DFT results

Within r2SCAN ΔSCF on r2SCAN+rVV10 geometries, an F atom (bonded to Nb; accepting an H bond from O; one of 4 alike) of intact adsorbed NbF5 on α-cristobalite SiO2(101) with 4.9 single silanols per nm² (coverage 0.61 per nm²) (remark: not checked against measurements) is found to have a F 1s core-level shift vs. the mean of the 5 F atoms bonded to Nb in gas-phase NbF₅ of -1.46 eV, a F 1s initial-state CLS relative to the F bonded to Nb in the free NbF₅ molecule, mean of 5 such atoms of -0.64 eV and a CLS_FS of F 1s with respect to F bonded to Nb in gaseous NbF₅, a mean over 5 such atoms of -0.82 eV. An F atom (bonded to Si; one of 2 alike) of intact adsorbed SiF4 on aminated monoclinic HfO₂(001) (bridging NH₂: 3.8 nm⁻², bridging OH: 3.8 nm⁻²) (surface coverage 0.95 nm⁻²) was studied in HSE06 ΔSCF on r2SCAN+rVV10 geometries (remark: not checked against measurements; the surface is metastable, as it has a lower form), where its chemical shift ΔEb of the fluorine 1s binding energy relative to fluorine bonded to silicon in SiF₄ vapour equals -4.65 eV. An F atom (bonded to I, and to Cu of the surface; F-I 2.01 Å, F-surface Cu 2.27 Å; one of 2 alike) of intact adsorbed IF5 on pristine copper (111) substrate (surface coverage 1.14 nm⁻²) was studied in RPBE ΔSCF on r2SCAN+rVV10 geometries (remark: not checked against measurements; partly dissociated, with a bond stretched by over 18%), where its ΔEB(F 1s) + Φ(adsorbate-free surface), relative to the average over 5 F bonded to I in gaseous IF₅ equals -4.58 eV. Substitutional F on the O site neighboring substitutional Ge on the La site in hexagonal lanthanum oxide (charge 0, on the O site with 4 La at 2.37 to 2.45 Å, atom: F with 3 La at 2.46 to 2.50 Å, 3 O at 2.81 to 3.09 Å and 1 Ge at 3.05 Å, part of the defect) was studied in r2SCAN ΔSCF (remark: such values missed their lab check, which had only other elements), where its F 1s core-level binding energy shift relative to substitutional F on the O site in charge state +1 equals -0.65 eV, its F 1s initial-state CLS vs. F_O (q = +1) equals -0.65 eV and its final-state relaxation contribution to the F 1s BE shift (reference: F on the O sublattice at charge +1) equals 0.00 eV. Within r2SCAN ΔSCF on r2SCAN+rVV10 geometries, an F atom (bonded to Ir of the surface) of the adsorbed product of the step WF6 → WF5* + F* on pristine iridium (111) substrate (surface coverage 0.98 nm⁻²) (remark: not checked against measurements; the product may have lower forms) is found to have a ΔBE(F 1s) vs. F bonded to W in WF₆(g) (adsorbate-free surface work function Φ added) of -6.11 eV, a F 1s BE shift, initial-state part (adsorbate-free surface WF added, reference: F bonded to W in gas-phase WF₆) of -2.65 eV and a F 1s BE shift due to final-state effects, referenced to F bound to W in WF₆ vapor (WF of the adsorbate-free surface added to the BE) of -3.46 eV. Within PBEsol ΔSCF on r2SCAN geometries, Mg on Si's site next to interstitial F in 4H-SiC in P63mc (4H polytype, charge -1, on the Si site with 4 C at 1.88 to 1.89 Å, atom: F with 1 C at 1.44 Å and 1 Mg at 1.77 Å, part of the defect) (remark: such values missed their lab check, which had only other elements) is found to have a F 1s core-level binding energy shift relative to substitutional F on the C site in charge state +1 of -1.22 eV. An F atom (bonded to Al of the surface) of reacted hexafluoroacetylacetone (enol) (split into C5H2F5O2 (on Al and N) and F (on Al)) on pristine AlN (10-10) facet (surface coverage 1.08 nm⁻²) was studied in HSE06 ΔSCF on r2SCAN+rVV10 geometries (remark: not checked against measurements; other products may be lower), where its core-level F 1s binding-energy shift (relative to F bonded to C in gaseous Hhfac, F-C 1.35 Å) equals -5.93 eV. Substitutional F on the O site neighboring substitutional Y on the Hf site in HfZrO₄ (HZO) in Pc (polar orthorhombic phase, Hf and Zr in alternate (001) planes, charge 0, on the O site with 2 Hf at 2.04 to 2.13 Å and 1 Zr at 2.17 Å, atom: F with 1 Y at 2.20 Å, 1 Hf at 2.22 Å, 1 Zr at 2.22 Å and 6 O at 2.41 to 2.77 Å, part of the defect) was studied in HSE06 ΔSCF on r2SCAN geometries (remark: such values missed their lab check, which had only other elements), where its F 1s core-level binding energy shift relative to substitutional F on the O site in charge state +1 equals -0.16 eV. An F atom (bonded to 3 Ta of the surface) of reacted HF (split into F (on Ta) and H (on Ta)) on bare Ta(110) (coverage 0.81 per nm²) was studied in RPBE ΔSCF on r2SCAN+rVV10 geometries (remark: not checked against measurements; other products may be lower), where its ΔBE(F 1s) vs. F bonded to H in HF(g) (adsorbate-free surface work function Φ added) equals -4.37 eV. An F atom (bonded to Si of the surface; F-surface Si 1.65 Å) of reacted SF6 (split into F4S (with no bond to the surface) and 2 × F (on Si)) on Si₀.₅Ge₀.₅(100) passivated with OH on the Si end and H on the Ge end of every dimer, switching sides from one dimer to the next in the row (surface coverage 0.82 nm⁻²) was studied in PBEsol ΔSCF on r2SCAN+rVV10 geometries (remark: not checked against measurements; one random arrangement of the alloy; other products may be lower), where its chemical shift ΔEb of the fluorine 1s binding energy relative to fluorine bonded to sulfur in SF₆ vapour equals -4.70 eV. Within HSE06 ΔSCF on r2SCAN+rVV10 geometries, an F atom (bonded to Si of the surface; one of 3 alike) of reacted NF3 (split into N (on Si) and 3 × F (on Si)) on Si(100)(2×1) with 0.5 ML NH₂ and 0.5 ML H paired on each dimer, with NH₂ confined to one side of the row (surface coverage 0.85 nm⁻²) (remark: not checked against measurements; other products may be lower) is found to have a chemical shift ΔEb of the fluorine 1s binding energy relative to fluorine bonded to nitrogen in NF₃ vapour of -4.66 eV. Within PBEsol ΔSCF on r2SCAN+rVV10 geometries, an F atom (bonded to Al of the surface; F-surface Al 1.64 Å) of the adsorbed product of the step WF5* → WF4* + F* (earlier: WF6 dissociates at its bond to F) on pristine α-Al₂O₃(0001) (surface coverage 0.73 nm⁻²) (remark: not checked against measurements; the product may have lower forms) is found to have a chemical shift ΔEb of the fluorine 1s binding energy relative to fluorine bonded to tungsten in WF₆ vapour of -3.82 eV.